Simulation summary

Compound & Functional & Ti-H distance (new bond in the first product) [Å] & Ti-H Mayer bond order (new bond in the first product) & Hirshfeld charge on the Ti in the first product [e] \\
\hline
gas-phase ligand exchange TiHCpCl2 + BH3 → TiH2CpCl + BH2Cl & ωB97X-D3(BJ) & 1.68 & 0.94 & 0.34 \\